compound	space group	theory	result
TeSe2	P21/c	r2SCAN+rVV10	E<sub>hull</sub> 53 meV atom⁻¹; cohesive energy (E<sub>coh</sub>) 2.60 eV per atom; density 5.27 g cm⁻³; ΔE<sub>f</sub> with SOC 0.037 eV per atom
Pt<sub>4</sub>TaY<sub>2</sub>Si<sub>3</sub>	P-4m2, tetragonal	DFT-r2SCAN	lightness (L*) 70; CIELAB a* 0.00; CIELAB b* -2; CIELAB chroma C* 2